Simulation summary

[MACE-MPA-0 (machine-learned potential)] TaVO4 [P-421m]: elastic constant C44 = 84.08 GPa, Poisson's ratio (Hill average) = 0.303, longitudinal speed of sound in a polycrystal = 6.700 km/s, transverse speed of sound in a polycrystal = 3.563 km/s, elastic Debye temperature = 524.6 K